- MnCoPd2Ni8 (space group #2): DFT (PBEsol) energy of mixing from CoPdNi4 and MnPdNi4 in the C2/m structure -4.408 meV/atom, Poisson's ratio (Hill average) 0.302, longitudinal speed of sound in a polycrystal 5.902 km/s, transverse speed of sound in a polycrystal 3.141 km/s, elastic Debye temperature 464.9 K